Calculated properties

## CsTa(PO4)2 (C2/m, no. 12)
TASK results
computed energy difference ΔEg between the smallest direct and fundamental band gaps in TASK: 0.08 eV

## Ti8O13 (R-3, no. 148)
r2SCAN results
B0: 179 GPa

## ScNbNi2Sn2 (0001) (R3m, no. 160), no spin
r2SCAN results
remark: may be polar
surface energy: 1.64 J m-2

## BiMn2O6 (P-31m, no. 162), temperature: 300
HSE06 results
remark: without scattering by spins
lattice thermal conductivity (LTC) along the highest-LTC direction, HSE06-BTE, 300 K: 8.60 W/m-K
mean lattice contribution to the thermal conductivity at 300 K with all elements monoisotopic (Boltzmann equation, HSE06): 7.65 W/m-K
aa component of the lattice thermal conductivity tensor at 300 K (phonon Boltzmann equation, DFT-HSE06): 8.60 W/m-K
lattice thermal conductivity along the b axis at 300 K from the Boltzmann transport equation with HSE06: 8.60 W/m-K
lattice thermal conductivity along the c axis at 300 K (BTE, HSE06): 5.72 W/m-K

## Pd4Si (I4/m)
r2SCAN results
degree of current spin polarization (negative when minority-spin dominated): 0.00 %
minimum plasma frequency over all directions: 5.26 eV
intraband plasma frequency maximised over crystal directions: 5.76 eV
resistivity scaling figure of merit ρ0 × λ: 10.1 10⁻¹⁶ Ω m²
minimum ρλ over the transport axes: 9.5 10⁻¹⁶ Ω m²
worst-axis ρλ product: 10.4 10⁻¹⁶ Ω m²

## HfIrAl5 (P4/mmm, no. 123)
the Boltzmann equation for a metal (on r2SCAN's electron-phonon coupling, with PBEsol's spin-orbit correction) results
electron λ_mfp (300 K, r2SCAN, any SOC correction applied): 9.2 nm
phonon-limited electrical resistivity at 300 K: 16.56 uOhm cm
r2SCAN resistivity of a square wire of width 8 nm at 300 K, including any spin-orbit correction: 25.2 uOhm cm
Drude relaxation time at 300 K (r2SCAN, with any spin-orbit correction): 10.9 fs
resistivity along the most resistive direction divided by that along the least resistive (r²SCAN, any spin-orbit correction included): 1.93
r2SCAN electron-phonon resistivity at 300 K in the lowest-resistivity direction, including any SOC correction: 13.91 uOhm cm

## ZnSiAsP (Cc)
HSE06 results
computed smallest valence-to-conduction band separation at the same k-point: 1.81 eV
computed electronic band gap Eg with SOC included: 1.78 eV

## AgCu2SbSe4 (I-4, no. 82)
r2SCAN results
D_calc: 5.78 g/cm3
E_hull (compound itself excluded from the hull): 27 meV per atom
cohesive energy: 3.11 eV/atom
DOS at EF: 0.22 per eV per atom

## TbCu2Al3 (P6/mmm, no. 191)
r2SCAN results
ΔEf: -0.49 eV/atom

## Sr2Ga3 (Cmcm, no. 63)
r2SCAN+rVV10 results
shear modulus: 29 GPa
elastic modulus (E): 69 GPa

## Cu3MgV4O14 (P1, no. 1)
r2SCAN+U+rVV10 results
remark: the magnetic order is undecided
net magnetic moment μ: 0.05 μ_B/atom

## SrCuF4 (I4/mcm, no. 140)
HSE06 results
MFP below which phonons contribute 50% of κ_lat at 300 K (HSE06, BTE): 27.6 nm
fractional four-phonon scattering rate Γ4/Γ_tot of heat-carrying phonons at 300 K from the HSE06 Boltzmann transport equation (BTE): 13.0 %

## BaZnIn (C2/m, no. 12)
linear response in r2SCAN results
electron-phonon coupling constant: 1.02

## AlGeTe3 (P-31m, no. 162)
Boltzmann equation in r2SCAN+rVV10 results
fractional contribution of intermode tunnelling to κph at T = 300 K from the phonon Boltzmann equation in r2SCAN: 3.87 %
max/min LTC anisotropy at 300 K (DFT-r2SCAN + BTE): 4.81
minimum principal component of κph(300 K) from the BTE at the r²SCAN level: 1.05 W/m-K
average frequency-normalised phonon linewidth at 300 K (Boltzmann transport, r2SCAN): 2.39 %
average lattice thermal conductivity at 300 K (r2SCAN+rVV10): 3.7 W/m-K

## Y3ZrO (111) (Pm-3m, no. 221)
r2SCAN results
vacuum work function: 3.56 eV

## GeTeSe (P2_1/m, no. 11)
Boltzmann equation in r2SCAN+rVV10 results
remark: without scattering by electrons
max/min LTC anisotropy at 300 K (DFT-r2SCAN + BTE): 4.57
smallest principal value of the lattice thermal conductivity tensor at 300 K from r²SCAN with van der Waals interactions: 0.638 W/m-K
r2SCAN BTE lattice thermal conductivity at 300 K, averaged over x, y and z: 1.55 W/m-K

## Zn2PbSiAs4 (I-4), temperature: 300, mass of: Pb, mass: 118.7
Boltzmann equation in r2SCAN, with Pb's mass set to 118.7 results
κl,avg (300 K, BTE, r2SCAN, mass of one element modified): 11.18 W/m-K
lattice thermal conductivity along the most conductive direction at 300 K (BTE, r2SCAN, atomic mass of one element changed): 11.44 W/m-K
r2SCAN BTE phonon thermal conductivity κph in the direction of poorest heat conduction at 300 K, with one element assigned a different mass: 10.68 W/m-K
r2SCAN-BTE phonon thermal conductivity anisotropy factor (highest/lowest direction) at 300 K after changing the atomic mass of one element: 1.07
r2SCAN BTE isotope-pure κph at T = 300 K, averaged over directions, with one element assigned a different mass: 11.36 W/m-K
average frequency-normalised phonon broadening at 300 K from Boltzmann transport in r2SCAN with a modified mass for one element: 0.79 %

## Ta4Ir5 (Immm)
r2SCAN results
shear modulus: 143 GPa
elastic modulus (E): 369 GPa

## In4SbTe3 (I4/mmm)
Ziman's formula (on r2SCAN's electron-phonon coupling, with PBEsol's spin-orbit correction) results
r2SCAN phonon-limited temperature coefficient of resistivity α at 300 K with any correction for spin-orbit coupling: 0.342 % per K

## TiCrC2 (R-3m)
PBEsol results
D_calc: 5.76 g/cm3
E_hull (compound itself excluded from the hull): 112 meV per atom
DOS at EF: 0.45 per eV per atom

## olivine-type LiNiPO4
r2SCAN+U, with HSE06's ε∞ results
top of the phonon spectrum at Γ with the LO–TO correction applied: 1179 cm-1
static birefringence: 0.071

## Sr2CuTeO6 (I4/m), (101) surface
r2SCAN results
surface energy: 1.05 J m-2

## Ti2VTe4 (C2/m, no. 12)
r2SCAN+rVV10 results
average 400–700 nm optical absorption per particle volume for a small spherical nanoparticle in water: 12.0 μm² per μm³

## CIPS (CuInP2S6) (Cc, no. 9)
r2SCAN results
B0: 25 GPa

## SrCaZn (P4/nmm, no. 129)
r2SCAN+rVV10 results
shear modulus: 15 GPa
elastic modulus (E): 36 GPa

## InAlTe3 (Cc, no. 9)
an independent-particle absorption spectrum (r2SCAN, shifted to HSE06's gap) results
computed absorption onset offset E_onset − Eg: 0.29 eV
birefringence Δn at 589 nm: 0.564
n(589 nm): 3.49

## Sc2SbTe (P6_3/mmc, no. 194), gap: HSE06
Meep, on r2SCAN+rVV10 results
two-pitch best-focus delta of the mask: 6.5 nm
image contrast of the mask's dense lines: 95.0 %

## InMoO4 (Cmmm, no. 65)
r2SCAN+U results
thermal-conductivity-weighted median phonon mean free path Λ50 at 300 K (Boltzmann transport, r2SCAN with Hubbard U): 20.4 nm
r2SCAN+U BTE 4ph share of heat-carrying phonon scattering at T = 300 K: 9.1 %

## Ag2FeSnS4 (I-42m, no. 121)
r2SCAN results
shear modulus: 17 GPa
elastic modulus (E): 47 GPa

## KIr2Sb2 (I4/mmm)
r2SCAN+rVV10 results
D_calc: 8.97 g/cm3
E_hull (compound itself excluded from the hull): 40 meV per atom
cohesive energy: 4.66 eV/atom
DOS at EF: 0.33 per eV per atom

## Ti6CN2 (P4_2/mnm, no. 136)
r2SCAN results
D_calc: 4.82 g/cm3
E_hull (compound itself excluded from the hull): -3 meV per atom
cohesive energy: 6.26 eV/atom
DOS at EF: 0.47 per eV per atom

## ScMgIn (P6_3/mmc, no. 194)
r2SCAN results
ΔEf: -0.39 eV/atom